Computed values

HSE06 on r²SCAN geometries gives an O atom (bonded to 1 In and 2 Ga; 3.08 Å from the defect) at an O vacancy with one H 2.6 Å away (charge -1; as H on metal; the missing O was bonded to 2 In and 2 Zn; the metals nearest to the vacant site are In at 1.6 Å, In at 2.0 Å, Zn at 2.2 Å, Zn at 2.3 Å and Ga at 3.4 Å) in underdense amorphous InGaZnO₄ of density 5.24 g/cm³ (remark: such values missed their lab check; a learned potential made the glass; metals trap two of the electrons, and in HSE06 such forms are almost never as stable as charge +1) a ¹⁷O C_Q of 5.22 MHz. LAK on r²SCAN geometries predicts that an O atom (bonded to 3 In and 1 Zn at 2.18 to 2.28 Å) in amorphous indium zinc oxide with an atomic In:Zn ratio of 2:1 (defect-free, quenched sample 5) (remark: such values missed their lab check; a learned potential made the glass) has a ¹⁷O C_Q of 2.71 MHz. r²SCAN with semicore states gives an O atom (bonded to 2 Ga and 1 Zn at 1.79 to 1.97 Å) in amorphous gallium zinc oxide with an atomic Ga:Zn ratio of 5:1 (defect-free, quenched sample 8) (remark: such values missed their lab check; a learned potential made the glass) a ¹⁷O C_Q of 5.67 MHz. r²SCAN with semicore states gives an O atom (bonded to 1 In and 2 Ga at 1.84 to 2.11 Å) in amorphous indium gallium oxide with an atomic In:Ga ratio of 1:1 (defect-free, quenched sample 7) (remark: such values missed their lab check; a learned potential made the glass) a ¹⁷O C_Q of 5.96 MHz. r²SCAN with semicore states gives an O atom (bonded to 3 Ga at 1.81 to 2.07 Å) in amorphous Ga-Zn oxide (Ga:Zn = 2:1) (defect-free, quenched sample 8) (remark: such values missed their lab check; a learned potential made the glass; the sign means little, as η is near 1) a ¹⁷O C_Q of -5.46 MHz. HSE06 on r²SCAN geometries gives an O atom (bonded to 3 Ga; 3.61 Å from the defect) at interstitial H (charge -1; as H on metal; nearest metals Ga at 1.7 Å, Ga at 1.8 Å, Ga at 2.7 Å, Ga at 3.2 Å and Ga at 3.2 Å) in amorphous In-Ga oxide (In:Ga = 1:5) (remark: such values missed their lab check; a learned potential made the glass; usually not the lowest form at this charge) a ¹⁷O C_Q of 5.31 MHz. r2SCAN predicts that an O atom (bonded to 4 In; to 3 In without the defect; 3.80 Å from the defect) at an O vacancy with one H 2.6 Å away (charge -1; as H on metal; the missing O was bonded to 3 In and 1 Ga; the metals nearest to the vacant site are In at 1.7 Å, Ga at 2.2 Å, In at 2.2 Å, Ga at 2.5 Å and Ga at 3.5 Å) in amorphous indium gallium oxide with an atomic In:Ga ratio of 2:1 (remark: such values missed their lab check; a learned potential made the glass; metals trap two of the electrons, and in HSE06 such forms are almost never as stable as charge +1) has a ¹⁷O C_Q of 3.22 MHz and an EFG tensor asymmetry of 0.75. r2SCAN predicts that an O atom (bonded to 4 In; 2.73 Å from the defect) at interstitial H (charge +1; as a hydroxyl; nearest metals Ga at 2.4 Å, In at 2.6 Å, In at 2.7 Å, Zn at 2.8 Å and In at 3.0 Å) in amorphous In-Ga-Zn oxide (In:Ga:Zn = 3:1:1) (remark: such values missed their lab check; a learned potential made the glass; the sign means little, as η is near 1) has a ¹⁷O C_Q of 2.08 MHz and an EFG tensor asymmetry of 0.99. HSE06 on r²SCAN geometries gives an O atom (bonded to 3 Zn; 3.62 Å from the defect) at an O vacancy (charge 0; the missing O was bonded to 2 In and 1 Zn; nearest metals In at 1.7 Å, In at 2.2 Å, Zn at 2.4 Å, In at 3.0 Å and In at 3.1 Å) in amorphous InGaZnO_x (In/Ga/Zn molar ratio 2/1/3) (remark: such values missed their lab check; a learned potential made the glass) a ¹⁷O C_Q of 5.17 MHz. r2SCAN gives an O atom (bonded to 3 In; to 4 In without the defect; 3.69 Å from the defect) at an O vacancy (charge +2; the missing O was bonded to 3 In and 1 Zn; nearest metals In at 2.0 Å, Zn at 2.2 Å, In at 2.2 Å, In at 2.9 Å and Zn at 3.1 Å) in amorphous InGaZnO_x (In/Ga/Zn molar ratio 10/1/1) (remark: such values missed their lab check; a learned potential made the glass; includes a lasting rearrangement of the glass) a ¹⁷O C_Q of 4.04 MHz and an EFG tensor asymmetry of 0.14. HSE06 on r²SCAN geometries gives an O atom (bonded to 1 In and 2 Ga; 2.32 Å from the defect) at interstitial H (charge +1; as a hydroxyl; nearest metals Ga at 2.3 Å, Ga at 2.6 Å, In at 2.7 Å, Zn at 3.0 Å and Ga at 3.2 Å) in amorphous InGaZnO_x (In/Ga/Zn molar ratio 1/4/1) (remark: such values missed their lab check; a learned potential made the glass; the sign means little, as η is near 1) a ¹⁷O C_Q of -4.99 MHz. r2SCAN predicts that an O atom (bonded to 1 In and 3 Zn; 3.28 Å from the defect) (the higher in coupling of 2 such) at an O vacancy with one H 3.7 Å away (charge -1; as H on metal; the missing O was bonded to 4 Zn; the metals nearest to the vacant site are Zn at 1.3 Å, Zn at 1.7 Å, Zn at 1.7 Å, Zn at 2.8 Å and In at 3.3 Å) in amorphous indium zinc oxide with an atomic In:Zn ratio of 1:3 (remark: such values missed their lab check; a learned potential made the glass; it may ionize in a larger cell; metals trap two of the electrons, and in HSE06 such forms are almost never as stable as charge +1; includes a lasting rearrangement of the glass) has a ¹⁷O C_Q of -2.62 MHz and an EFG tensor asymmetry of 0.66.